| compound | system | method | remark | result |
|---|---|---|---|---|
| anatase-structured TiO2–HfO2 ordered as a (001) superlattice | 2/2 cation-plane stacking, zero stress, P21/m symmetry | r2SCAN+rVV10 | not checked against measurements | mean bond distance around Hf 2.058 Å; shortest nearest-neighbour bond length at Hf sites 2.019 Å; effective coordination number of Hf 5.9; maximum displacement of hafnium atoms from their ideal sites 0.14 Å; mean bond distance around Ti 1.950 Å; shortest nearest-neighbour bond length at Ti sites 1.846 Å |
| aluminum interstitial in amorphous Ni60Nb40 | initial guess: largest voids, structure relaxed, mean across sites | RPBE on r2SCAN geometries | not checked against measurements; a learned potential made the glass | dissolution energy relative to bulk Al -0.33 eV; solution energy at the saddle point of the lowest-barrier hop, relative to bulk Al 1.16 eV |
| bare NiAl(110) | surface Al atom (bonded to 6 Ni and 4 Al, and to Mg of the adsorbate; 0.1 Å below the adsorbate-free surface's top heavy atom) beside intact adsorbed MgCp2, coverage 1.08 per nm² | RPBE ΔSCF on r2SCAN+rVV10 geometries | its lab check passed, but had no case like this; partly dissociated, with a bond stretched by over 18% | ΔBE(Al 2p3/2) vs. the substrate peak -0.11 eV |
| thermal ALD of Mo on Mo(110) from MoH2Cp2, then O3, then H2 | doses: 10 Pa for 2 s then 100 Pa for 10 s then 100 Pa for 10 s, with 5 s purges | a mean-field microkinetic model on RPBE//rev-vdW-DF2 (worse than guessing on published processes) | this model missed its lab check; the model has no sink for the precursor's carbon, so any that stays limits growth; no sign that the precursor is stable; saturation is unsure, as dense layers rebuild the surface | maximum ALD window temperature in a 50–400 °C scan 400 °C |
| aqueous-phase Si–N bond cleavage by H2O, aided by H3PO4, in the SiO_xN_y model cluster Si(OSiH3)2(NH2)-NHSiH3 | 1 M etchant, 3 more waters treated explicitly, associative channel | PBE0-D3(BJ)/SMD//B3LYP-D4 | this method missed its lab check | free energy of the product complex with respect to the isolated reactants at 25 °C -29.4 kJ mol⁻¹ |
| gaseous TiMeF2 | name: difluoro(methyl)titanium | binary-encounter-Bethe (BEB) theory on Hartree-Fock orbitals with an ωB97M-V threshold | not checked against measurements; Hartree-Fock's electronic state may differ from DFT's | Maxwellian-averaged ionization rate coefficient at an electron temperature of 2 eV 1.5e-16 m³/s; Maxwellian-averaged ionization rate coefficient at an electron temperature of 3 eV 1.1e-15 m³/s; Maxwellian-averaged ionization rate coefficient at an electron temperature of 5 eV 7.8e-15 m³/s; Maxwellian-averaged ionization rate coefficient at an electron temperature of 10 eV 4.5e-14 m³/s |
| gas-phase reaction Ni(CO)3(PEt3) → Ni(CO)3 + PEt3 | - | PBE0-D3(BJ) | - | reactant Ni-P distance to the leaving group 2.204 Å; total Wiberg-Mayer bond index to the leaving ligand 0.30; relaxed force constant of the cleaved bond, before cleavage 133 N/m; atoms-in-molecules (AIM) charge on the leaving ligand in the reactant 0.25 e; electronic bond dissociation energy without fragment relaxation 193 kJ mol⁻¹ |
| SiGe:P (F-43m, [P] = 1.5×10²¹ cm⁻³, 6.25% of the Ge sublattice) | ordered alloy, neutral dopants in a periodic supercell, undoped r2SCAN lattice parameters, without SOC | HSE06 on r2SCAN geometries | not checked against measurements; the sampled k-points may miss some valleys | EF relative to the CB edge 0.361 eV |
| the reaction H2* + Br* → HBr* + H* on W(110) | - | r2SCAN+rVV10//rev-vdW-DF2 | not checked against measurements | reaction energy E_rxn, non-interacting separate adsorbates 1.59 eV |
| initial complex formed between RuCl4 and NH3 in the gas phase before the oxidative-addition step that yields RuH(NH2)Cl4 | singlet state | ωB97M-V//ωB97X-D3(BJ) | not checked against measurements; a ground state's spin is unsure | ΔH(298 K) relative to separated reactants -111.4 kJ mol⁻¹ |
| w-AlN(0001) capacitor with SrO-terminated SrIrO3(001) electrodes under short-circuit boundary conditions | abrupt single-domain model, 8 cation planes across the film, cubic perovskite SrIrO3 lattice-matched to the film by strain | r2SCAN+rVV10 | not checked against measurements; an electrode reconstructed | through-thickness strain in the middle of the film relative to bulk strained to the same in-plane lattice -0.8 % |
| amorphous InGaZnO_x (In/Ga/Zn molar ratio 1/1/2) | O atom (bonded to 1 In, 1 Ga and 2 Zn at 1.89 to 2.18 Å), defect-free, melt-quenched sample 4 | HSE06 on r2SCAN geometries | such values missed their lab check; a learned potential made the glass | ¹⁷O quadrupolar coupling constant C_Q 1.94 MHz |